According to r2SCAN meta-GGA, a Si substitutional on B (SiB) in calcite-type BGaO3 (1 out of 8) has a ΔE_sub of 3.26 eV.
At the DFT (PBEsol) level, an In substitutional on Li (InLi) in LiPt2Sn (P6_3/mmc) (1 out of 8) (remark: doubtful: it includes the strain energy of another functional's geometry) shows a ΔE_sub of 0.10 eV.
According to PET-OMAD-S (machine-learned potential), an Al substitutional on Sn (AlSn) in AuCuNi4Sn2 (R-3m) (1 out of 8) has a ΔE_sub of -0.77 eV.
At the DFT (PBE) level, Al substituting for Co in delafossite PdCoO2 (R-3m) (1 in 7) shows a ΔE_sub of -4.58 eV.
At the DFT (PBEsol) level, a Bi substitutional on Ge (BiGe) (site 2 of 3) in Ge3Si5 (R3m) (1 out of 12) shows a ΔE_sub of 1.46 eV.
According to AM05, Pb substituting for Sb in Cu2Sb (P4/nmm) (1 in 8) (remark: doubtful: it includes the strain energy of another functional's geometry) has a ΔE_sub of 0.51 eV.
At the r2SCAN meta-GGA level, P substituting for O in HAlO2 (Pa-3) (1 in 16) (remark: doubtful) shows a ΔE_sub of 8.92 eV.
According to DFT-LDA, a Fe substitutional on Cu (FeCu) in theta-CuGa2 (1 out of 8) has a ΔE_sub of -0.33 eV.
At the DFT-LDA level, a Br substitutional on S (BrS) in SSb2Te2 (R3m) (1 out of 7) (remark: doubtful: it includes the strain energy of another functional's geometry) shows a ΔE_sub of -0.37 eV.
According to PET-MAD-S 1.6 (machine-learned potential), a S substitutional on P (SP) in Al4N3P (P3m1) (1 out of 4) has a ΔE_sub of -1.39 eV.
According to SevenNet-0 (machine-learned potential), Zn substituting for Cu in AgCuAl6 (P4/mmm) (1 in 4) has a ΔE_sub of 0.14 eV.
At the DFT (PBE) level, a Se substitutional on N (SeN) in CN2Ti3 (P-3m1) (1 out of 8) shows a ΔE_sub of 4.37 eV.
According to DFT (PBE), a Si substitutional on Ga (SiGa) (next to 1 As, 3 In and 3 Li) in AsGa2InLi2 (P3m1) (1 out of 12) (remark: doubtful: it includes the strain energy of another functional's geometry) has a ΔE_sub of 0.45 eV.
At the DFT (PBE) level, a W substitutional on Mo (WMo) in MoReS2Te2 (Imm2) (1 out of 4) shows a ΔE_sub of 0.45 eV.
According to PET-OMat-S (machine-learned potential), a Ga substitutional on Ge (GaGe) (site 4 of 6) in Ge6STe5 (P1) (1 out of 12) has a ΔE_sub of -0.24 eV.
According to MACE-MPA-0 (machine-learned potential), Ga substituting for Hg in KHgAs (P63/mmc) (1 in 8) has a ΔE_sub of 0.07 eV.
According to DFT (PBEsol), a Pt substitutional on Fe (PtFe) in Co3Fe (P-6m2) (1 out of 9) has a ΔE_sub of -0.55 eV.
At the DFT (PBEsol) level, a C substitutional on N (CN) (next to 2 Hf and 4 Ti) in HfN2Ti (P4/mmm) (1 out of 16) shows a ΔE_sub of 1.60 eV.
At the PET-MAD-S 1.6 (machine-learned potential) level, a Zn substitutional on Pd (ZnPd) in L11 PdPt (1 out of 16) shows a ΔE_sub of -1.62 eV.
According to DFT (PBE), a N substitutional on O (N_O) (site 1 of 3) in O8TiV3 (Cmmm) (1 out of 16) has a ΔE_sub of 2.94 eV.
According to DFT (PBEsol), Ge substituting for Ga in Hf2GaSb3 (P-4m2) (1 in 4) has a ΔE_sub of -0.03 eV.
According to DFT (PBEsol), a B substitutional on C (BC) (site 4 of 4) in C5Ge3Si8 (P-4) (1 out of 10) (remark: doubtful) has a ΔE_sub of 0.07 eV.
According to DFT (PBE), a Fe substitutional on Ga (FeGa) in AlGaN2 (Pmc2_1) (1 out of 8) (remark: doubtful) has a ΔE_sub of 2.00 eV.
According to MACE-MPA-0 (machine-learned potential), a Zn substitutional on Pt (ZnPt) in Ir3Pt (Cmmm) (1 out of 8) has a ΔE_sub of -0.60 eV.
According to DFT (PBEsol), a Zn substitutional on Ga (ZnGa) in AlGaO3 (R3c) (1 out of 8) has a ΔE_sub of 3.06 eV.
At the PW91 level, a Bi substitutional on Zn (BiZn) in LaOPZn (P4/nmm) (ε_biaxial = -2.4%, strain plane (001) in the ordered-cell basis, doping level 1/8) (remark: doubtful: it includes the strain energy of another functional's geometry) shows a ΔE_sub of 4.11 eV.
According to DFT-LDA, Ga at a substitutional site (GaC) in BC8 C (1 out of 32) (remark: doubtful: it includes the strain energy of another functional's geometry) has a ΔE_sub of 6.84 eV.
At the PBE+D3(BJ) level, a S substitutional on Br (SBr) (site 4 of 12) in Br12LiNaNb2 (Pc) (1 out of 24) shows a ΔE_sub of 1.88 eV.
According to DFT (PBE), a Ga substitutional on Si (GaSi) in C3GeSi4 (P-43m) (1 out of 32) has a ΔE_sub of 0.86 eV.
At the DFT (PBEsol) level, Sb substituting for Sn (site 1 of 2) in Sn2Si3GeN8 (Pm) (1 in 4) shows a ΔE_sub of 1.70 eV.
According to r2SCAN meta-GGA, a Br substitutional on Se (BrSe) in MgSe2Zn (R-3m) (1 out of 26) (remark: doubtful) has a ΔE_sub of -0.34 eV.
According to PBE+rVV10L, a Nb substitutional on Mo (NbMo) in hexagonal MoSi2 (1 out of 9) (remark: doubtful: it includes the strain energy of another functional's geometry) has a ΔE_sub of -0.22 eV.